Computed values

Bi substituting for Ge in GeSiO4 [P21/c] (1 in 8) was studied in DFT (PBE), where its lattice constant a equals 5.228 Å, its lattice constant b equals 4.428 Å, its lattice constant c equals 5.229 Å, its mean distance from the doped site to its 6 nearest neighbours equals 2.146 Å and its change in volume per atom equals 3.924 %.